Computed values

| crystal | symmetry | functional | shear modulus [GPa] | Young's modulus [GPa] | experimental value |
|---|---|---|---|---|---|
| hexagonal intermetallic ThHf₂Fe₉ | P6₃/mmc, #194 | r²SCAN | 78 | 198 | - |
| hexagonal monocalcium aluminate (CaAl₂O₄) | P6₃, #173 | r²SCAN | 46 | 117 | - |
| trigonal CuFeTeS | P3m1, #156 | r²SCAN | 16 | 44 | - |
| orthorhombic lithium iron oxide Li₃FeO₄ | Pmn2₁, #31 | r2SCAN+U | 15 | 43 | - |
| rhombohedral cerium thorium oxide CeThO₄ | R-3m, #166 | r²SCAN | 85 | 222 | - |
| cubic intermetallic Hf₂TcPd | Fm-3m, #225 | r²SCAN | 66 | 177 | - |
| triclinic Be₂Sb₂O₇ | P-1, #2 | r²SCAN | 104 | 259 | - |
| rhombohedral intermetallic U₂IrZn₃ | R-3m, #166 | r²SCAN | 50 | 130 | - |
| rhombohedral CoFe₂In₃AlO₁₀ | R3m, #160 | r2SCAN+U | 70 | 188 | - |
| SrPbHf2O6 | Pmn21 | r²SCAN | 85 | 215 | - |
| orthorhombic Cs₄(CN)Cl₃ | Aem2, #39 | r²SCAN | 9 | 22 | - |
| orthorhombic barium iron iridium arsenide Ba₂Fe₃IrAs₄ | Ibam, #72 | r²SCAN | 38 | 97 | - |
| orthorhombic tungsten iron silicide WFeSi | Pnma, #62 | r²SCAN | 105.1 | 274 | - |
| orthorhombic nickel cobalt ruthenium oxide NiCoRuO₄ | Imma, #74 | r2SCAN+U | 58 | 157 | - |
| Ba3Nb2Mo2O12 | C2/c | r²SCAN | 109 | 273 | - |
| monoclinic calcium yttrium titanium oxide CaYTi₂O₆ | P2₁, #4 | r2SCAN+U | 80 | 210 | - |
| tetragonal intermetallic Mn₄Ir₃Al₄ | P4/mmm, #123 | r²SCAN | 78 | 200 | - |
| tetragonal lithium beryllium silicide Li₂BeSi₃ | I-42d, #122 | r²SCAN | 60.1 | 140 | - |
| fergusonite lanthanum niobate | C2/c, #15 | GGA-PBEsol | 53 | 140 | - |
| trigonal nickel palladium telluride Ni₂Pd₇Te | P-3, #147 | GGA-PBEsol | 44 | 123 | - |
| trigonal iron gallium nitride FeGa₃N₄ | P3m1, #156 | r²SCAN | 97 | 249 | - |
| Na3CaY3Te7 | R3m | r2SCAN+rVV10 | 21 | 52 | - |
| Li2MnSn3O8 | R-3m | r2SCAN+U | 59 | 147 | - |
| hexagonal Y₄GeN₃ | P6₃/mmc, #194 | r²SCAN | 91.1 | 223 | - |
| monoclinic aluminum phosphate (AlPO₄) | P2₁, #4 | r²SCAN | 20 | 44 | AlPO4 (berlinite, P3121): shear modulus 33 GPa (298 K, isotropic average, constant electric field) |
| trigonal lithium manganese telluride LiMnTe₂ | P-3m1, #164 | r²SCAN | 15 | 38 | - |
| hexagonal lutetium iron cobalt boride LuFe₃CoB | P6/mmm, #191 | r²SCAN | 84 | 213 | - |
| orthorhombic potassium cobalt oxide KCoO₂ | Pna2₁, #33 | r2SCAN+U | 23 | 62 | - |
| monoclinic barium monoferrite (BaFe₂O₄) | Cc, #9 | r2SCAN+U | 33 | 89 | - |
| trigonal manganese iron nitride MnFeN | P31m, #157 | LDA | 77 | 196 | - |
| hexagonal Zn₂PN₃ | P6₃mc, #186 | r²SCAN | 94 | 241 | - |
| triclinic nickel oxide Ni₉O₁₀ | P-1, #2 | r2SCAN+U | 98 | 250 | - |